Simulation summary

At the PBEsol level, Pb-alloyed RP Sr4Ti3O10 (1 Sr → Pb per 2 f.u.) (stress-free, space group P1, the ideal Ruddlesden-Popper cell's axes a ≤ b) (remark: not checked against measurements; includes local shifts around the defects) shows a mean Ti polar displacement along the a axis of 0.004 Å, a b component of the average Ti polar displacement of 0.036 Å and an avg. Ti polar shift ∥ c of 0.007 Å.

At the HSE06 on r2SCAN geometries level, an In atom (neighbours O at 2.07, 2.12 and 2.20 Å; H at 1.91 Å; nearest metal Zn at 2.66 Å; 1.9 Å from the defect) with the most spin in its sphere at an O vacancy holding one H (charge 0; as H on metal; the missing O was bonded to 2 In and 1 Zn; nearest metals Zn at 1.9 Å, In at 1.9 Å, In at 2.9 Å, In at 2.9 Å and Ga at 3.2 Å) in amorphous In-Ga-Zn oxide (In:Ga:Zn = 4:2:3) (remark: a learned potential made the glass; this form is never the stable one in HSE06) shows a s-orbital spin population in the atom's PAW sphere of 0.108 electrons, a n_p↑ − n_p↓ within the atomic PAW sphere of 0.089 electrons and an atomic d spin population ρ_d within the PAW radius of 0.011 electrons.